compound, space group, case, method, result
ordered ZnS₀.₇₅Te₀.₂₅, R3m, "neutral S vacancy (site 1 of 3), 32-atom cell", r2SCAN, mean outward displacement of first-shell atoms from the defect site -0.194 Å; largest displacement magnitude among host-lattice atoms 0.779 Å
ordered Rb₀.₅K₁.₅NaAs, P3m1, "(11-20) slab, 13.3 Å film", PBEsol, E_surf 0.33 J/m^2